compound; system; theory; remark; result
H-terminated Ge(001)-(2×1) except at the reaction site; reaction Si3H8(g) → Si3H7* + H* (dissociative adsorption) at the two atoms of one dimer (bare Ge and bare Ge), 2.56 nm² cell; r2SCAN+rVV10; -; "ZPE correction to the activation barrier, relative to the adsorbed state -0.03 eV; difference in zero-point energy between the transition state and the separated reactants -0.02 eV; change in the pre-reaction adsorption energy on including ZPE 0.01 eV; zero-point energy correction to the reaction energy from the separated reactants to the product 0.04 eV"
clean m-HfO2(-111); "etch step *OH + *OH → *O + H2O(g) (H2O forming from OH and a neighbouring OH; once the site has reacted with 2 HF), 1.31 nm² cell"; r2SCAN+rVV10; "the initial surface may have a lower form; the reference surface relaxed to a lower form; the saddle covers only a later part of the step"; ΔZPE of the barrier -0.13 eV
H-terminated Si(111) (one H per surface Si atom); etch step (*Si)GeBr3 + HBr(g) → *SiH + GeBr4(g) (HBr breaking the last Ge-Si back bond), 1.15 nm² cell; r2SCAN+rVV10; -; "zero-point energy correction to the barrier relative to the adsorbed reactant -0.07 eV; zero-point correction to the barrier measured from the separated reactants -0.04 eV; ZPE(adsorbed reactant state) − ZPE(separated reactants) 0.03 eV; ΔE_ZPE (separated reactants → separated products) 0.06 eV"
clean wurtzite ZnO(10-10) surface; "reaction SiH3* → SiH2* + H* (further dissociation; following SiH3(NiPr2) → SiH3* + NiPr2*; the grafted Si is bonded to one O of the surface), 1.34 nm² cell"; r2SCAN+rVV10; -; "ZPE correction to the barrier -0.01 eV; difference in zero-point energy between products and reactants (products minus reactants) -0.04 eV"
(101) face of α-cristobalite (SiO2) bearing 4.9 single silanols (≡Si–OH) per square nanometre; "reaction O-H* + O-AlMe(OiPr)* → (O)2Al(OiPr)* + CH4 (later ligand exchange; following O-H* + AlMe2(OiPr) → O-AlMe(OiPr)* + CH4; the grafted Al is bonded to one O and one OH of the surface), 1.63 nm² cell"; r2SCAN+rVV10; -; "zero-point energy correction to the activation energy -0.11 eV; ΔZPE (reactants → separated products) -0.03 eV"
amorphous Si3N4 surface terminated with 4.3 NH2 and 4.3 NH per nm²; etch step (*N)3Si(OH) + H2O(g) → (*N)2Si(OH)2 + *NH (H2O breaking the Si-N back bond), at the Si that starts bonded to O at 1.65, N at 1.74, N at 1.75 and N at 1.77 Å, whose 1.77 Å bond breaks, 1.16 nm² cell; r2SCAN+rVV10; "one patch of a glass that a learned potential made; one site of one small amorphous model; the surface is metastable, as it has a lower form"; "zero-point energy correction to the barrier relative to the adsorbed reactant -0.07 eV; zero-point correction to the barrier measured from the separated reactants 0.03 eV; ZPE(adsorbed reactant state) − ZPE(separated reactants) 0.1 eV"